DFT results

Compound & Symmetry & System & Method & Calculated E_g [eV] \\
\hline
trigonal Mg₂LaAs₂ & P-3m1 & - & HSE & 0.0 \\
orthorhombic La₃LuNi₄Sn₂ & Amm2 & - & MS0 & 0.0 \\
rhombohedral Hg₃ZnSe₂Te₂ (11-20) surface & R3m & 11.0 Å slab & HSE & 1.2 \\
rhombohedral Cd₄ZnS₄Se (11-20) surface & R3m & 6.1 Å slab & GGA-PBEsol & 1.8 \\